DFT results

[B3PW91] KBS2 (space group R-3c): calculated widest DOS gap near the Fermi level EF = 4.222 eV, calculated highest occupied to lowest unoccupied eigenvalue gap = 4.222 eV
[HSE] Ba2HgPSb (space group P-1, No. 2), neutral O interstitial (O_i), 30-atom host supercell: calculated widest DOS gap near the Fermi level EF = 0.801 eV, calculated highest occupied to lowest unoccupied eigenvalue gap = 0.801 eV